DFT results

A15 Mo3Ge (Pm-3n) was studied in MACE-MPA-0 (machine-learned potential), where its bulk modulus B equals 269 GPa.